DFT results

At the HISS level, the (100) surface of CoPtNi2 (I-4m2) (7.2 Å film) (remark: doubtful: the cells may be in different spin or electronic states, so their differences needn't come from the stated change) shows an electronic density of states near the Fermi level (within about 0.2 eV) of 0.169 states/eV per atom, a spin polarisation in the vicinity of the Fermi level of 24.68 % and a maximum local spin moment of 2.568 Bohr magnetons.
According to HISS+SOC, HfTeHI (R3m) has a calculated E$_{g}$^dir of 2.613 eV and a reciprocal of the direction-averaged inverse hole effective mass of 0.500 mₑ.